[r2SCAN] Sc2HfN3 in Immm: elongation of the equilibrium shape = 1, flatness of the equilibrium shape = 1, mean surface energy of the equilibrium shape = 1.53 J/m², formation energy of a 5 nm particle = -2.004 eV per atom, sphericity of the equilibrium shape = 0.81
[r2SCAN+rVV10] chalcopyrite ZnGeP2: elongation of the equilibrium shape = 1.02, flatness of the equilibrium shape = 1, share of the equilibrium shape on its main form of face = 34 %, mean surface energy of the equilibrium shape = 1.09 J/m², formation energy of a 5 nm particle = -0.112 eV per atom, sphericity of the equilibrium shape = 0.96
[r2SCAN] monoclinic Zr2V3Si4 in No. 14: elongation of the equilibrium shape = 1.02, flatness of the equilibrium shape = 1.08, share of the equilibrium shape on its main form of face = 19 %, mean surface energy of the equilibrium shape = 2.294 J/m², formation energy of a 5 nm particle = -0.567 eV per atom, sphericity of the equilibrium shape = 0.96
[r2SCAN] rhombohedral CdCN2 in No. 166: elongation of the equilibrium shape = 1.67, flatness of the equilibrium shape = 1, share of the equilibrium shape on its main form of face = 100 %, mean surface energy of the equilibrium shape = 0.41 J/m², formation energy of a 5 nm particle = 0.033 eV per atom, sphericity of the equilibrium shape = 0.766